H2O adsorbed on the Hf/N termination of HfN(100) was studied in RPBE//rev-vdW-DF2 (remark: the same calculation in rev-vdW-DF2 missed its lab check), where its adsorption energy (negative if bound) equals -0.36 eV.

SiH3CH3 adsorbed on Ru/Si-terminated CsCl-type RuSi(110) precovered with 8.2 CH3 per nm² (slab area 0.97 × 10⁻¹⁴ cm² per cell) was studied in rev-vdW-DF2 (remark: this method missed its lab check on clean surfaces; the surface itself rearranges; the layer rearranges into a higher form than its reference, and a lower one may exist), where its adsorption energy (negative if bound) equals -0.31 eV.

MgCp2 adsorbed on bare TiN(100) (coverage 0.86 per nm², intact) was studied in r²SCAN+rVV10 (remark: this method missed its lab check; partly dissociated, with a bond stretched by over 18%), where its adsorption energy (negative if bound) equals -1.07 eV.

SiH3CH3 adsorbed on Si-terminated NiSi2(111) precovered with 15.6 Ni per nm² (1.15 nm² cell) was studied in RPBE//rev-vdW-DF2 (remark: the same calculation in rev-vdW-DF2 missed its lab check on clean surfaces), where its adsorption energy (negative if bound) equals -0.86 eV.

Within r²SCAN+rVV10//rev-vdW-DF2, MoO2I2 adsorbed on Mo(110) precovered with 14.3 Al per nm² (1.12 nm² cell) (remark: the same calculation in rev-vdW-DF2 missed its lab check on clean surfaces; it may split as it lands) is found to have an adsorption energy (negative if bound) of -5.01 eV and a change in adsorption energy from the clean surface (positive if weaker) of 1.99 eV.

Within RPBE-D3//r²SCAN+rVV10, CO adsorbed on tetragonal SrTiO3(001) with a hydroxylated SrO termination carrying 3.3 OH shared between two Sr atoms and 3.3 lattice OH per square nanometre (molecular adsorbate, areal density 0.83 nm⁻²) (remark: not checked against measurements; the real surface's reconstruction is left out; the surface is metastable, as it has a lower form; a bond of the surface opens) is found to have an adsorption energy (negative if bound) of 0.08 eV.

Within RPBE//rev-vdW-DF2, Al(CH3)2Cl adsorbed on Al/Rh-terminated RhAl(110) precovered with 3.0 CH2CHCH2 per nm² (1.01 nm² cell) (remark: the same calculation in rev-vdW-DF2 missed its lab check on clean surfaces) is found to have an adsorption energy (negative if bound) of 0.05 eV and a change in adsorption energy from the clean surface (positive if weaker) of 0.61 eV.

Within optB88-vdW//rev-vdW-DF2, SiH3CH3 on the Si-terminated (112) surface of tetragonal MoSi2 bearing 9.7 CO species per nm² (slab area 1.24 × 10⁻¹⁴ cm² per cell) (remark: the same calculation in rev-vdW-DF2 missed its lab check on clean surfaces; the surface itself rearranges; the layer rearranges into a lower form than its reference; an adsorbed state may be short-lived; the layer has a lower arrangement that the search missed; may include a further rebuilding of the surface) is found to have an adsorption energy (negative if bound) of -0.59 eV and a change in adsorption energy from the clean surface (positive if weaker) of -0.21 eV.

trisilylamine adsorbed on α-cristobalite SiO2(101) with 4.9 Si-CH3 per nm² (molecular adsorbate, areal density 0.61 nm⁻²) was studied in HSE06-D3//r²SCAN+rVV10 (remark: not checked against measurements), where its adsorption energy (negative if bound) equals -0.47 eV.

Al(C2H5)3 adsorbed on Al-terminated RuAl(100) precovered with 2.5 Me-amd per nm² (1.61 nm² cell, Me-amd: N,N'-dimethylacetamidinate) was studied in r²SCAN+rVV10//rev-vdW-DF2 (remark: the same calculation in rev-vdW-DF2 missed its lab check on clean surfaces), where its adsorption energy (negative if bound) equals -1.28 eV.

BF3/aminated m-HfO2(001) (3.8 μ-NH2 and 3.8 μ-OH per nm²) (molecular adsorbate, areal density 0.95 nm⁻²) was studied in r²SCAN+rVV10 (remark: not checked against measurements; the surface is metastable, as it has a lower form), where its adsorption energy (negative if bound) equals -1.71 eV.

SiH3CH3 adsorbed on Si-terminated CoSi2(111) precovered with 6.3 CH2CHCH2 per nm² (1.12 nm² cell) was studied in r²SCAN+rVV10//rev-vdW-DF2 (remark: the same calculation in rev-vdW-DF2 missed its lab check on clean surfaces; the surface itself rearranges; the search may have missed a lower arrangement of the layer), where its adsorption energy (negative if bound) equals -0.34 eV and its change in adsorption energy from the clean surface (positive if weaker) equals -0.06 eV.

HiPr-amd adsorbed on Al-terminated Ni2Al3(10-11) (HiPr-amd: N,N'-diisopropylacetamidine) was studied in r²SCAN+rVV10//rev-vdW-DF2 (remark: the same calculation in rev-vdW-DF2 missed its lab check), where its adsorption energy (negative if bound) equals -2.45 eV and its formation energy (against CH4(g), NH3(g) and H2(g)) equals 5.15 eV.

Within HSE06-D3//r²SCAN+rVV10, ZrCp(NMe2)3 adsorbed on hydroxylated rutile SnO2(110), with 4.7 terminal OH and 4.7 bridging OH per nm² (coverage 0.78 per nm², intact) (remark: not checked against measurements; the gap nearly closes, so it's sensitive to the cell and method; depends on the slab's thickness; at best metastable, as a reacted form is lower in r2SCAN+rVV10) is found to have an adsorption energy (negative if bound) of -1.02 eV.

Within r²SCAN+rVV10//rev-vdW-DF2, N2 on Ru(0001) in the presence of preadsorbed Cp (1.9 × 10¹⁴ cm⁻²) (slab area 1.59 × 10⁻¹⁴ cm² per cell) (remark: the same calculation in rev-vdW-DF2 missed its lab check on clean surfaces) is found to have an adsorption energy (negative if bound) of -0.98 eV.

Within optB88-vdW//rev-vdW-DF2, CH3NCH2 on MnP-type RhSi(011) (axes b < a < c), Si termination, precovered with 12.6 Si per nm² (slab area 1.58 × 10⁻¹⁴ cm² per cell) (remark: the same calculation in rev-vdW-DF2 missed its lab check on clean surfaces; the surface itself rearranges; the search may have missed a lower arrangement of the layer) is found to have an adsorption energy (negative if bound) of -2.14 eV and a change in adsorption energy from the clean surface (positive if weaker) of -0.64 eV.